Q: What does DFT (PBE) give for a two-dimensional crystal of Sn2SSe3 (remark: doubtful)?
A: The E_vac − E_CBM is 5.23 eV.